DFT results

MgLa$_3$S in Pmmm / r2SCAN+rVV10 (remark: doubtful: it includes the strain energy of another functional's geometry) / formation energy -0.88 eV per atom
ordered Sn$_{0.5}$Si$_{0.5}$P in I$\bar{4}$2d / DFT (PBEsol) / formation energy 0.01 eV per atom
TiN in Pm-3m / DFT (PBEsol) / formation energy -0.85 eV per atom; vs experiment: TiN (cubic, Fm-3m): formation enthalpy = -338.1 kJ/mol (298 K)
Mo$_4$Al$_2$CN in P$\bar{3}$1m / DFT (PBEsol) / formation energy -0.25 eV per atom
C5H3I2N in Fmm2 / PET-MAD-S 1.6+D3(BJ) (machine-learned potential) / formation energy 0.04 eV per atom
Cr7Sn in Pm-3 / r2SCAN+rVV10 / formation energy 0.45 eV per atom
Ba$_2$IrZnSe$_6$ in Fm$\bar{3}$m / DFT (PBEsol) / formation energy -0.75 eV per atom
SrCaIrRh$_3$ in R3m / r2SCAN meta-GGA / formation energy -0.37 eV per atom
Au$_4$Mn$_2$Li$_3$ in C2/m / DFT (PBEsol) / formation energy -0.19 eV per atom
calcium peroxide in C2/c / TM (remark: doubtful: it includes the strain energy of another functional's geometry) / formation energy -2.11 eV per atom; vs experiment: CaO2 (I4/mmm): formation enthalpy = -654.82 kJ/mol (298 K)
Ca$_5$In$_4$Sn in P4/mmm / HSE06 hybrid DFT / formation energy -0.51 eV per atom
AlB2N2P in P3m1 / DFT (PBEsol) / formation energy -0.69 eV per atom
Zr$_3$Br$_2$Cl$_4$ in P3m1 / SevenNet-0+D3(BJ) (machine-learned potential) / formation energy -1.72 eV per atom
Y$_3$Ru$_2$In in P4/mmm / HSE06 hybrid DFT / formation energy -0.55 eV per atom
VW$_2$Se$_4$Te$_2$ in P3m1 / rVV10 / formation energy -0.34 eV per atom
CuIn3 in P3m1 / DFT-LDA (remark: doubtful: it includes the strain energy of another functional's geometry) / formation energy 0.11 eV per atom
Au$_4$SnSb in P4mm / DFT-LDA / formation energy -0.06 eV per atom
Co$_2$Ge$_3$ in C2/c / optB88-vdW (remark: doubtful: it includes the strain energy of another functional's geometry) / formation energy -0.05 eV per atom
ZnSc$_2$CSn in P4/mmm / HSE06 hybrid DFT (remark: doubtful: it includes the strain energy of another functional's geometry) / formation energy -0.54 eV per atom
Mg$_2$SnTe$_3$ in P$\bar{3}$m1 / DFT-LDA / formation energy -0.64 eV per atom
NbCr4Al3 in P4/mmm / MACE-MPA-0 (machine-learned potential) / formation energy 0.01 eV per atom
TaMo$_2$Si$_3$C$_6$ in P3m1 / HSE06 hybrid DFT (remark: doubtful: it includes the strain energy of another functional's geometry) / formation energy 0.10 eV per atom
TaRu$_2$Ni$_3$Al$_4$ in P4mm / r2SCAN meta-GGA / formation energy -0.63 eV per atom
Au3AgSn3 in Cm / DFT (PBEsol) / formation energy -0.10 eV per atom